Computed values

When Rb4Ac3InO8 (R-3m, no. 166) is calculated with r2SCAN shifted to the HSE06 gap, the E_onset (direct absorption, α = 1/μm) is 3.34 eV, the calculated absorption edge offset above E_g is 0.44 eV, the E_onset (direct absorption, α = 10/μm) is 4.70 eV, the linear absorption coefficient (direct transitions, 589 nm) is 0.00 per μm and the ideal solar cell efficiency η (thickness L = 0.5 μm, direct absorption) is 3.1 %. When BaC2O4·2H2O (P21/c, no. 14) is calculated with r2SCAN+rVV10 shifted to the HSE06 gap, the E_onset (direct absorption, α = 1/μm) is 5.41 eV, the calculated absorption edge offset above E_g is 0.32 eV, the E_onset (direct absorption, α = 10/μm) is 6.20 eV, the linear absorption coefficient (direct transitions, 589 nm) is 0.00 per μm and the ideal solar cell efficiency η (thickness L = 0.5 μm, direct absorption) is 0.0 %. When NiGe(BO3)2 (R-3, no. 148) is calculated with r2SCAN+U shifted to the HSE06 gap, the E_onset (direct absorption, α = 1/μm) is 5.90 eV, the calculated absorption edge offset above E_g is 0.18 eV, the E_onset (direct absorption, α = 10/μm) is 6.37 eV, the linear absorption coefficient (direct transitions, 589 nm) is 0.00 per μm and the ideal solar cell efficiency η (thickness L = 0.5 μm, direct absorption) is 0.0 %. When CsSmMo2O8 (P-3m1, no. 164) is calculated with r2SCAN shifted to the HSE06 gap (remark: 4f levels left out), the E_onset (direct absorption, α = 1/μm) is 5.64 eV, the calculated absorption edge offset above E_g is 0.08 eV, the E_onset (direct absorption, α = 10/μm) is 5.78 eV, the linear absorption coefficient (direct transitions, 589 nm) is 0.00 per μm and the ideal solar cell efficiency η (thickness L = 0.5 μm, direct absorption) is 0.0 %. When SrCaCo(PO4)2 (P-1, no. 2) is calculated with r2SCAN+U shifted to the HSE06 gap, the E_onset (direct absorption, α = 1/μm) is 5.16 eV, the calculated absorption edge offset above E_g is 0.36 eV, the E_onset (direct absorption, α = 10/μm) is 7.78 eV, the linear absorption coefficient (direct transitions, 589 nm) is 0.00 per μm and the ideal solar cell efficiency η (thickness L = 0.5 μm, direct absorption) is 0.0 %. We ran r2SCAN+U+rVV10 shifted to the HSE06 gap on Mn4SiO4(TeO3)Cl2 (P21/m, no. 11) and found that its E_onset (direct absorption, α = 1/μm) is 3.77 eV, its calculated absorption edge offset above E_g is 0.01 eV, its E_onset (direct absorption, α = 10/μm) is 4.61 eV, its linear absorption coefficient (direct transitions, 589 nm) is 0.00 per μm and its ideal solar cell efficiency η (thickness L = 0.5 μm, direct absorption) is 0.3 %. When SrNi2TeO6 (R3, no. 146) is calculated with r2SCAN+U shifted to the HSE06 gap, the E_onset (direct absorption, α = 1/μm) is 4.17 eV, the calculated absorption edge offset above E_g is 0.83 eV, the E_onset (direct absorption, α = 10/μm) is 4.63 eV, the linear absorption coefficient (direct transitions, 589 nm) is 0.00 per μm and the ideal solar cell efficiency η (thickness L = 0.5 μm, direct absorption) is 0.3 %. We ran r2SCAN+U+rVV10 shifted to the HSE06 gap on V3OF11 (P21) and found that its E_onset (direct absorption, α = 1/μm) is 4.80 eV, its calculated absorption edge offset above E_g is 0.95 eV, its E_onset (direct absorption, α = 10/μm) is 5.62 eV, its linear absorption coefficient (direct transitions, 589 nm) is 0.00 per μm and its ideal solar cell efficiency η (thickness L = 0.5 μm, direct absorption) is 0.0 %. When SrCdCl4 (I41/a, no. 88) is calculated with r2SCAN+rVV10 shifted to the HSE06 gap, the E_onset (direct absorption, α = 1/μm) is 5.45 eV, the calculated absorption edge offset above E_g is 0.02 eV, the E_onset (direct absorption, α = 10/μm) is 5.98 eV, the linear absorption coefficient (direct transitions, 589 nm) is 0.00 per μm and the ideal solar cell efficiency η (thickness L = 0.5 μm, direct absorption) is 0.0 %. When Cs2U(PO4)2 (P-3m1, no. 164) is calculated with r2SCAN+U shifted to the HSE06 gap, the E_onset (direct absorption, α = 1/μm) is 5.31 eV, the calculated absorption edge offset above E_g is 1.98 eV, the E_onset (direct absorption, α = 10/μm) is 5.88 eV, the linear absorption coefficient (direct transitions, 589 nm) is 0.00 per μm and the ideal solar cell efficiency η (thickness L = 0.5 μm, direct absorption) is 0.6 %. We ran r2SCAN+rVV10 shifted to the HSE06 gap on olivine-type Ca2SiSe4 and found that its E_onset (direct absorption, α = 1/μm) is 3.82 eV, its calculated absorption edge offset above E_g is 0.36 eV, its E_onset (direct absorption, α = 10/μm) is 4.21 eV, its linear absorption coefficient (direct transitions, 589 nm) is 0.00 per μm and its ideal solar cell efficiency η (thickness L = 0.5 μm, direct absorption) is 0.4 %. We ran r2SCAN shifted to the HSE06 gap on Ca3O2(SO4) (Cmc21, no. 36) and found that its E_onset (direct absorption, α = 1/μm) is 5.17 eV, its calculated absorption edge offset above E_g is 0.78 eV, its E_onset (direct absorption, α = 10/μm) is 6.43 eV, its linear absorption coefficient (direct transitions, 589 nm) is 0.00 per μm and its ideal solar cell efficiency η (thickness L = 0.5 μm, direct absorption) is 0.0 %. When CsAuF6 (R-3) is calculated with r2SCAN shifted to the HSE06 gap, the E_onset (direct absorption, α = 1/μm) is 4.67 eV, the calculated absorption edge offset above E_g is 0.07 eV, the E_onset (direct absorption, α = 10/μm) is 5.88 eV, the linear absorption coefficient (direct transitions, 589 nm) is 0.00 per μm and the ideal solar cell efficiency η (thickness L = 0.5 μm, direct absorption) is 0.0 %. When Na2CoGa2O6 (C2/m, no. 12) is calculated with r2SCAN+U shifted to the HSE06 gap, the E_onset (direct absorption, α = 1/μm) is 3.41 eV, the calculated absorption edge offset above E_g is 0.30 eV, the E_onset (direct absorption, α = 10/μm) is 3.51 eV, the linear absorption coefficient (direct transitions, 589 nm) is 0.00 per μm and the ideal solar cell efficiency η (thickness L = 0.5 μm, direct absorption) is 1.8 %. We ran r2SCAN shifted to the HSE06 gap on Li3In(BO3)2 (P21/c, no. 14) and found that its E_onset (direct absorption, α = 1/μm) is 6.17 eV, its calculated absorption edge offset above E_g is 0.72 eV, its E_onset (direct absorption, α = 10/μm) is 6.77 eV, its linear absorption coefficient (direct transitions, 589 nm) is 0.00 per μm and its ideal solar cell efficiency η (thickness L = 0.5 μm, direct absorption) is 0.0 %. We ran r2SCAN shifted to the HSE06 gap on Na2Pd(NO2)4 (Pna21, no. 33) and found that its E_onset (direct absorption, α = 1/μm) is 3.76 eV, its calculated absorption edge offset above E_g is 0.07 eV, its E_onset (direct absorption, α = 10/μm) is 3.83 eV, its linear absorption coefficient (direct transitions, 589 nm) is 0.00 per μm and its ideal solar cell efficiency η (thickness L = 0.5 μm, direct absorption) is 0.4 %.